Simulation summary

| crystal | space group | case | functional | remark | result | measured |
|---|---|---|---|---|---|---|
| Co₂ThGe₂ | I4/mmm, no. 139 | - | DFT-r2SCAN | - | mean E_vac for a set of vacancies 1.78 eV | - |
| AuEr₂ | Pnma, no. 62 | - | DFT-r2SCAN | 4f moments left out | total magnetic moment per atom 0.0 μB per atom | - |
| CuPr₃Si₃ | Imm2, no. 44 | (001) facet | r²SCAN+rVV10 | - | surface energy 0.9 J/m^2 | - |
| NbTi₃C₂ | R3̄m, no. 166 | - | DFT-HSE06 | - | B (HSE06) 168 GPa; elastic shear modulus μ at the HSE06 level 41 GPa; modulus of elasticity (HSE06) 115 GPa | - |
| Ga₈IrY₂ | P4/mmm, no. 123 | - | DFT-r2SCAN | - | ρ 7.57 g/cm3; energy relative to competing phases 34 meV/atom; cohesive energy (E_coh) 4.04 eV per atom; total DOS at the Fermi energy 0.34 per eV per atom | - |
| high-temperature clinoenstatite (MgSiO3) | C2/c | - | DFT-r2SCAN | - | ρ 3.10 g/cm3; energy relative to competing phases 7 meV/atom; cohesive energy (E_coh) 6.04 eV per atom | MgSiO3 (enstatite, Pbca): density = 3.2 g/cm³ (298 K) |
| CrB-type NiB | - | (111) facet | DFT-r2SCAN | - | molecular N₂ adsorption energy (DFT, r2SCAN) -0.14 eV | - |
| Ti₅CN₄ | R3̄m, no. 166 | (101̄10) facet | DFT-r2SCAN | on (1 0 −1 10), N next to Ti, H to N and Ti | activation barrier E_a for NH₃(ads) dissociation calculated with the r2SCAN functional 0.96 eV; DFT-r2SCAN reaction barrier for NH₃ dissociation starting from the free molecule and clean surface 0.26 eV; transition-state (TS) energy for NH₃ splitting at the r2SCAN level 0.265 eV | - |
| Zn₈Cu₄Ca | I4/mmm, no. 139 | - | r²SCAN+rVV10 | - | ρ 7.37 g/cm3; energy relative to competing phases 11 meV/atom; cohesive energy (E_coh) 2.65 eV per atom; total DOS at the Fermi energy 0.34 per eV per atom | - |
| Ir₂Mn | Cm, no. 8 | - | DFT-r2SCAN | - | transport spin polarization (negative if minority spins dominate) 0.00 %; lowest Drude plasma frequency in any crystal direction 2.06 eV; max. eigenvalue of the ω_p tensor 4.56 eV; bulk resistivity times mean free path, ρ_0λ 14.7 10⁻¹⁶ Ω m²; best-axis ρλ product 9.8 10⁻¹⁶ Ω m²; ρ_0λ along the worst transport axis 29.8 10⁻¹⁶ Ω m² | - |
| Heusler LiPd2Ge | Fm-3m | (331) surface | DFT-r2SCAN | - | surface energy 1.0 J/m^2 | - |
| Cu2InBSe4 | I-4 | - | DFT-PBEsol | - | bulk modulus 78 GPa | - |
| perovskite YGaO3 | Pnma | - | DFT-HSE06 | - | HSE06 Fermi surface complexity factor for electrons 1; minimum eigenvalue of the electron effective mass tensor at the HSE06 level 0.41 mₑ; HSE06 conduction-band effective mass in the heavy-mass direction 0.51 mₑ; HSE06 minimum direct CB1–CB2 splitting near the CBM 1.85 eV; assured N_v*K* for electrons (HSE06) 1; assured electron DOS mass m_de calculated with the HSE06 hybrid functional 0.45 mₑ | - |
| Pd₇Ge | Fm3̄m, no. 225 | - | DFT-r2SCAN | - | ρ 11.44 g/cm3; energy relative to competing phases 48 meV/atom; cohesive energy (E_coh) 4.26 eV per atom; total DOS at the Fermi energy 1.21 per eV per atom | - |
| Ti₃Pb₂O₈ | C2/m, no. 12 | Mn_Ti | the study of a defect (r²SCAN+rVV10, against HSE06's band edges) | - | mid-gap defect formation energy in the most favourable chemical-potential limit -0.34 eV; formation energy of the defect on its preferred site (Fermi level at midgap, most favourable chemical potentials) -0.34 eV | - |
| CuPt-ordered GaInP₂ | - | - | DFT-HSE06 | - | calculated E_g 1.5 eV | band gap = 1.8 eV (spontaneously ordered sample, approximate value) |
| B-type Lu₂O₃ | - | - | DFT-r2SCAN | - | modulus of rigidity 77 GPa; modulus of elasticity in tension 202 GPa | Lu2O3 (Ia-3): Young's modulus = 204 GPa; Lu2O3 (Mn2O3 type, Ia-3): shear modulus = 69.31 GPa (polycrystal, 293 K, 96% dense, resonance) |
| NiO | Fm3̄m, no. 225 | - | r²SCAN+U, without spin-orbit coupling, over all directions | - | CBM effective mass 1.17 mₑ | - |
| Cu₁₅MnLa₁₆Sb₃₂ | I4̄2m, no. 121 | - | DFT-PBEsol | - | total magnetic moment per atom 0.0 μB per atom | - |
| VFe₂Se₃ | Cmcm, no. 63 | - | DFT-r2SCAN | - | ρ 6.12 g/cm3; cohesive energy (E_coh) 4.12 eV per atom; total DOS at the Fermi energy 0.34 per eV per atom | - |
| MnZnTe₂ | R3m, no. 160 | - | r²SCAN+rVV10 | - | formation energy from the elements -0.5 eV per atom | - |
| W₂VO₆ | P4₂/mnm, no. 136 | - | DFT-r2SCAN | - | atomic volume 11 Å3/atom | - |
| calcite-type AlBO₃ | R3̄c, no. 167 | V_Al⁰, Al-rich limit | DFT-r2SCAN | - | formation enthalpy 14.2 eV | - |
| NiSnS | P213 | - | r²SCAN+rVV10 | - | bulk modulus 112 GPa | - |
| In₃Au₆Cu | R3̄, no. 148 | - | DFT-r2SCAN | - | total magnetic moment per atom 0.0 μB per atom | - |
| B2 BePd | - | (211) facet | DFT-r2SCAN | - | surface energy 1.9 J/m^2 | - |
| Te₂SeO₇ | Pmn2₁, no. 31 | - | r²SCAN+D4 | - | total magnetic moment per atom 0.0 μB per atom | - |
| RuTi₁₅Pb₁₆O₄₈ | I4/mmm, no. 139 | - | r²SCANh | - | formation energy from the elements -2.4 eV per atom | - |
| anti-Ruddlesden–Popper Ca4As2O | I4/mmm | - | DFT-r2SCAN | - | ρ 3.43 g/cm3; energy relative to competing phases -51 meV/atom; cohesive energy (E_coh) 4.37 eV per atom | - |
| ThSbTe | P4/nmm, no. 129 | - | DFT-r2SCAN | - | bulk modulus 73 GPa | - |
| VSi₂O₆ | C2/c, no. 15 | - | r²SCAN+U | - | surface oxygen vacancy formation energy 5.37 eV | - |
| PdGdKO₃ | C2/m, no. 12 | - | DFT-HSE06 | - | formation energy from the elements -2.0 eV per atom | - |